* CH3CO* decomposition to CH3* + CO* on an Ni-terminated δ-Ni2Si(100) slab with axes labelled so that b < a < c: r2SCAN+rVV10//rev-vdW-DF2 (remark: not checked against measurements) reaction energy (each species adsorbed separately) -0.52 eV